{"compound": "orthorhombic MgIn6Ga2", "space_group": "Immm, orthorhombic", "method": "r2SCAN", "imaginary part of the interband dielectric function at 3 eV": 6.7, "imaginary part of the interband dielectric function at 5 eV": 1.3}